Computed values

Within r²SCAN, the (001) facet of monoclinic YWN₃ (C2/c) (5.8-Å-thick slab) is found to have an IP of 5.43 eV.